{"formula": "MnNiO5P", "sg": "C2/c, no. 15", "xc": "r2SCAN", "maximum atomic magnetic moment μ_max [μ_B]": 3.32, "saturation magnetization [T]": 0.27, "E(lowest non-FM order) − E(FM) [meV per magnetic atom]": -15}
{"formula": "AuBiCs2", "sg": "Cmcm, no. 63", "xc": "PBE", "calculated minimum direct band gap [eV]": 0.71}
{"formula": "iron(II) iodide", "sg": "P-3m1, no. 164", "xc": "r2SCAN+U+rVV10", "maximum atomic magnetic moment μ_max [μ_B]": 3.65, "saturation magnetization [T]": 0.00, "E(lowest non-FM order) − E(FM) [meV per magnetic atom]": -2, "lab value": "ordered moment 3.7 μB (CdI2 type, for Fe)"}
{"formula": "B2CoTa", "sg": "Pnma, no. 62", "case": "nonmagnetic calculation", "xc": "r2SCAN", "heat of formation [eV atom⁻¹]": -0.61}